First-principles data

compound & space group & functional & bulk modulus [GPa] \\
\hline
Na$_{6}$GeTe & P$\bar{6}$m2 & PET-OMat-S (machine-learned potential) & 16 \\
HfMoS4 & P-6m2 & PBE+D3(BJ) & 52 \\
BaBiO2Cl & Cmcm & LDA & 50 \\
SnZrPb$_{2}$O$_{6}$ & P4/mmm & MACE-MPA-0 (machine-learned potential) & 154 \\
NbAlPb$_{2}$O$_{6}$ & P4/mmm & PBE & 170 \\
Zr$_{2}$Hf$_{4}$C$_{3}$N$_{3}$ & Cm & MACE-MPA-0 (machine-learned potential) & 269 \\
PtIrTi$_{2}$Si$_{4}$ & Pm & PET-MAD-S 1.6 (machine-learned potential) & 147 \\
ruthenium diselenide (RuSe$_{2}$) & P$\bar{3}$m1 & PBE+D3(BJ) & 71 \\
TlCa$_{2}$Li & Fm$\bar{3}$m & MACE-MPA-0 (machine-learned potential) & 23 \\
GaIn$_{2}$P$_{3}$ & I$\bar{4}$m2 & PET-MAD-S 1.6 (machine-learned potential) & 69 \\
BeZnTe2 & P3m1 & PBEsol & 54 \\
Ta2WCo9 & R3m & EAM (force field) & 212 \\